DFT results

Formula & Space group & Case & Method & Remark & Result \\
\hline
Sr$_{2}$Ru$_{3}$O$_{8}$ & No. 12 & neutral Va$_\text{Ru}$ (site 1 of 2), relative to the pure elements, supercell of 26 atoms & DFT-r2SCAN & - & formation enthalpy 3.34 eV \\
GaAlPAs & Pmm2 & Hg substituting for Al, 1 in 8 & DFT-r2SCAN & - & calculated widest gap in the density of states around E$_{F}$ 1.375 eV; calculated E$_{gap}$ (HOMO-LUMO) 0.000 eV \\
TiCo$_{2}$Ge(110) & No. 225 & t$_{film}$ = 4.1 Å & SevenNet-l3i5 (machine-learned potential) & - & surface formation energy 1.56 J/m2 \\
TiIn$_{3}$(100) & No. 139 & t$_{film}$ = 4.2 Å & DFT-PBEsol & - & surface formation energy 1.11 J/m2 \\
Cu$_{2}$C$_{3}$S$_{3}$ & No. 2 & - & DFT (LDA) & - & DOS within ~0.4 eV of E$_{F}$ 0.237 states/eV per atom \\
AgCu$_{4}$AuSn$_{2}$ & No. 38 & Zn$_\text{Ag}$, site fraction 1/4 & optPBE-vdW & doubtful: it includes the strain energy of another functional's geometry & ΔE$_{sub}$ -0.12 eV \\
Ba$_{2}$SnSiGe$_{2}$ & No. 7 & - & DFT-HSE06 & doubtful: it includes the strain energy of another functional's geometry & enthalpy of formation -0.50 eV per atom \\
RbCdGeAs$_{2}$(001) & No. 2 & t$_{film}$ = 12.2 Å & DFT-HSE06 & - & calculated min. direct gap 1.704 eV \\
InSn$_{3}$ & No. 139 & Cd$_\text{In}$, site fraction 1/9 & DFT-HSE06 & - & DOS within ~0.4 eV of E$_{F}$ 0.470 states/eV per atom \\
In2SeS & Imm2 & neutral H interstitial, 32-atom cell, from the pure elements & r2SCAN+rVV10 & - & formation enthalpy 1.60 eV \\
hcp Ru & P63/mmc & Gd substituting for Ru, 1 in 36 & DFT-r2SCAN & - & ΔE$_{sub}$ 1.91 eV \\
Hg2Zn4S3Se3 & P3m1 & Bi substituting for Hg (site 2 of 2), 1 in 8 & BEEF-vdW & - & ΔE$_{sub}$ 0.52 eV \\
Sc5AgSe4S4 & Imm2 & - & N12 & - & enthalpy of formation -1.45 eV per atom \\
TaCo$_{4}$Ga$_{3}$(100) & No. 139 & t$_{film}$ = 6.1 Å & DFT-r2SCAN & - & nearest-neighbor distance averaged over all atoms 2.457 angstrom; vertical distance between the film's topmost and bottommost nuclei 4.412 angstrom; separation of the closest pair of atoms 2.395 angstrom \\
Zr$_{4}$PtGa$_{3}$ & No. 25 & Pd$_\text{Pt}$, site fraction 1/4 & DFT-r2SCAN & - & ΔE$_{sub}$ 1.07 eV \\
Ag$_{2}$HgSiSe$_{3}$Te(010) & No. 8 & t$_{film}$ = 4.2 Å & mBEEF & - & CBM depth below vacuum 3.87 eV \\
WMoPtAl$_{9}$ & No. 149 & Sn$_\text{Al}$ (site 4 of 4), site fraction 1/27 & DFT-PBEsol & - & DOS within ~0.4 eV of E$_{F}$ 0.432 states/eV per atom \\
Heusler Zr$_{2}$TiAl & - & - & r2SCAN+SOC & - & DOS within ~0.2 eV of E$_{F}$ 0.730 states/eV per atom; largest atomic spin magnetic moment 1.503 μ_B; largest orbital moment magnitude on any atom 0.027 μ_B \\
VW$_{2}$Cr$_{3}$(110) & No. 123 & t$_{film}$ = 8.4 Å & DFT-r2SCAN & - & work function 4.86 eV \\
Ta3Si2 & P4/mbm & neutral Si vacancy, 30-atom cell, Si-rich & PET-MAD-S 1.6 (machine-learned potential) & - & formation enthalpy 2.06 eV \\
Cu4Zn2SiGeSe6Te2 & Pm & - & DFT-PBEsol & - & enthalpy of formation -0.28 eV per atom \\
Zr4InN3 & P63/mmc & - & DFT (LDA) & - & DOS within ~0.4 eV of E$_{F}$ 0.284 states/eV per atom \\
Co$_{2}$AgCu$_{3}$ & No. 156 & Ni$_\text{Cu}$ (next to 3 Ag and 9 Cu), 16.7% Ni-doped & DFT-r2SCAN & doubtful & spin polarisation of the electronic states near the Fermi level -43.86 %; total spin magnetic moment of the cell 7.596 μ_B \\
In$_{3}$Al$_{2}$P$_{3}$Sb$_{2}$ & No. 160 & - & DFT-r2SCAN & - & lattice constant a 4.239 angstrom; length of lattice vector c 52.19 angstrom; crystallographic density D$_{x}$ 4.508 g/cm3; nearest-neighbor distance averaged over all atoms 2.538 angstrom; separation of the closest pair of atoms 2.358 angstrom \\